O vacancy near the amorphous Al2O3/amorphous InGa3Zn2O8 interface, z = 1.1 Å into amorphous InGa3Zn2O8, with z = 0 at interface 1 by HSE (remark: one site in one model; one charge is only metastable; the glass itself may hold the carrier; a lower structure may be missing; this method missed its lab check) => transition level above valence band of amorphous InGa3Zn2O8 (+2/0) 3.54 eV
O vacancy near the amorphous HfO2/amorphous InGa3Zn2O8 interface, z = 2.5 Å into amorphous InGa3Zn2O8, with z = 0 at interface 1 by HSE (remark: one site in one model; the glass itself may hold the carrier; includes a wider rearrangement of the stack; a lower structure may be missing; this method missed its lab check) => transition level above valence band of amorphous InGa3Zn2O8 (+2/0) 2.78 eV